Calculated properties

| Formula | Case | Functional | Remark | Result |
|---|---|---|---|---|
| amorphous SiO2 surface bearing 4.1 OH groups per nm² | reaction [C7H17NO2Si]H* + Hf(NMe2)4 → [C7H17NO2Si]Hf(NMe2)3* + HNMe2 (Hf(NMe2)4 = tetrakis(dimethylamido)hafnium) at a full inhibitor layer of (3-aminopropyl)triethoxysilane (bound by APTES + H* → SiC7H18NO2* + C2H6O; 1.4 per nm²), less one molecule per cell,, at a gas pressure of 10 Pa, in a 1.45 nm² simulation cell | transition-state theory on rev-vdW-DF2//r2SCAN+rVV10 | not checked against measurements; one patch of a glass that a learned potential made; other bonds change too; the slab has a lower form; with estimated vibrations | log10 of the net rate per site in s⁻¹, ignoring competing reactions (150 °C) -5.0; log10 of the net rate per site in s⁻¹, ignoring competing reactions (250 °C) -5.1; log10 of the net rate per site in s⁻¹, ignoring competing reactions (350 °C) -5.1 |
| a-Si3N4 with 4.3 NH2/nm² and 4.3 NH/nm² | reaction [C2H3O2]* + Hf(NMe2)4 → NMe2* + [C2H3O2]Hf(NMe2)3 (Hf(NMe2)4 = tetrakis(dimethylamido)hafnium) at a full inhibitor layer of acetic acid (bound by AcOH + NH2* → C2H3O2* + NH3; 4.3 per nm²), less one molecule per cell,, at a gas pressure of 10 Pa, in a 1.16 nm² simulation cell | transition-state theory on r2SCAN+rVV10 | not checked against measurements; from a constrained structure, not a true saddle; its edge-sharing tetrahedra may be unusually reactive; one patch of a glass that a learned potential made; the separated products may be too high; the slab has a lower form; with estimated vibrations | log10 of the net rate per site in s⁻¹, ignoring competing reactions (150 °C) -8.5; log10 of the net rate per site in s⁻¹, ignoring competing reactions (250 °C) -7.8; log10 of the net rate per site in s⁻¹, ignoring competing reactions (350 °C) -7.3 |
| bare W(110) slab | reaction PhCOOH → C7H5O2* + H* (by C-H scission; PhCOOH = benzoic acid), at a gas pressure of 10 Pa, in a 1.13 nm² simulation cell | transition-state theory on rev-vdW-DF2//r2SCAN+rVV10 | this method missed its lab check on sticking probabilities; assumes that the H is carried off; with estimated vibrations | log10 of the net rate per site in s⁻¹, ignoring competing reactions (150 °C) 3.6; log10 of the net rate per site in s⁻¹, ignoring competing reactions (250 °C) 4.3; log10 of the net rate per site in s⁻¹, ignoring competing reactions (350 °C) 4.3; log10 of the net rate per site in s⁻¹, ignoring competing reactions (450 °C) 4.2 |
| amorphous Al2O3 surface bearing 7.2 OH groups per nm² | reaction O-H* + HfCl4 → O-HfCl3* + HCl at a full inhibitor layer of (dimethylamino)trimethylsilane (bound by SiMe3(NMe2) + H* → SiC3H9* + C2H7N; 2.7 per nm²), less one molecule per cell,, at a gas pressure of 10 Pa, in a 1.11 nm² simulation cell | transition-state theory on r2SCAN+rVV10 | not checked against measurements; one patch of a glass that a learned potential made; the slab has a lower form; with estimated vibrations | log10 of the net rate per site in s⁻¹, ignoring competing reactions (150 °C) 2.7; log10 of the net rate per site in s⁻¹, ignoring competing reactions (250 °C) 4.0; log10 of the net rate per site in s⁻¹, ignoring competing reactions (350 °C) 4.1 |